r2SCAN+rVV10 gives WSCl₄ (tungsten sulfide tetrachloride) in I4 a ΔH_f of -1.0 eV atom⁻¹.
r2SCAN+rVV10 gives AlVO4 in Pc (no spin) a ΔH_f of -2.8 eV atom⁻¹.
DFT-PBE predicts that Cu₂BeZn in P4/mmm has a ΔH_f of -0.1 eV atom⁻¹.
DFT-HSE06 predicts that Sc(CN₂)F in Amm2 has a ΔH_f of -1.6 eV atom⁻¹.
DFT-r2SCAN predicts that BiSbO₃ in Pna2₁ has a ΔH_f of -1.4 eV atom⁻¹.
r2SCAN+rVV10 predicts that BaIn2Br4 in Pmmn has a ΔH_f of -1.5 eV atom⁻¹.
r2SCAN+rVV10 gives Cs₄Sn₂Te₇ in C2/c a ΔH_f of -0.8 eV atom⁻¹.
DFT-r2SCAN gives LiNiAs in Pnma a ΔH_f of -0.4 eV atom⁻¹.
DFT (LDA) gives WO₂F₂ (tungsten dioxydifluoride) in Cmcm a ΔH_f of -2.7 eV atom⁻¹.
r2SCAN+rVV10 gives Sr₄SbBr₅ in Immm a ΔH_f of -2.1 eV atom⁻¹.
DFT-PBE gives Y₂Cu₂In in P4/mbm a ΔH_f of -0.4 eV atom⁻¹.
r2SCAN+rVV10 predicts that ZrOF₂·3H₂O in Cmcm has a ΔH_f of -1.9 eV atom⁻¹.
DFT-r2SCAN gives PrHg₂ in P6/mmm a ΔH_f of -0.6 eV atom⁻¹.
DFT-r2SCAN gives LiBa₅Au in P6̄m2 a ΔH_f of -0.3 eV atom⁻¹.
DFT-r2SCAN gives La₂W₃O₁₂ (lanthanum(III) tungstate) in Pbcn a ΔH_f of -2.8 eV atom⁻¹. Measurements on La2W3O12 (C2/c) find a formation enthalpy of -4540 kJ/mol.
DFT-r2SCAN gives Y₂Os₃Be in P6₃/mmc a ΔH_f of -0.3 eV atom⁻¹.
DFT-r2SCAN predicts that ScIrS in F-43m has a ΔH_f of -0.8 eV atom⁻¹.
r2SCAN+D4 gives Sb(TeO₃)F in P2₁ a ΔH_f of -1.5 eV atom⁻¹.
r2SCAN+rVV10 gives K₃AuSn₄ in Pmmn a ΔH_f of -0.4 eV atom⁻¹.
r2SCAN+rVV10 gives K₃Mg₂Cl₇ in I4/mmm a ΔH_f of -2.3 eV atom⁻¹.
r2SCAN+rVV10 predicts that SrZn2Al2 in I4/mmm has a ΔH_f of -0.3 eV atom⁻¹.
DFT-HSE06 gives Li₄H₃F in P3m1 a ΔH_f of -1.1 eV atom⁻¹.
r2SCAN+rVV10 gives chalcopyrite CdGeP2 in I-42d a ΔH_f of -0.2 eV atom⁻¹. Experiment gives it a formation enthalpy of -97.2 kJ/mol.
DFT-r2SCAN gives YCdSn in P4/nmm a ΔH_f of -0.5 eV atom⁻¹.
DFT-r2SCAN predicts that PaWBeB in P2₁2₁2₁ has a ΔH_f of -0.2 eV atom⁻¹.
DFT-r2SCAN predicts that RaGaSiH in P3m1 has a ΔH_f of -0.4 eV atom⁻¹.
DFT-r2SCAN predicts that CaZrAl₄ in R3̄m has a ΔH_f of -0.5 eV atom⁻¹.
r2SCAN+rVV10 gives SrCuP in P6₃/mmc a ΔH_f of -1.0 eV atom⁻¹.
optB86b-vdW predicts that InGeBr₃ in R3̄ has a ΔH_f of -0.6 eV atom⁻¹.
DFT-r2SCAN gives LiAl₅ in Cmmm a ΔH_f of 0.0 eV atom⁻¹.
DFT-HSE06 predicts that Th2HgP2O2 in P42/nmc has a ΔH_f of -2.2 eV atom⁻¹.
r2SCAN+rVV10 gives Cs4PtH4 in Pmmm a ΔH_f of -0.3 eV atom⁻¹.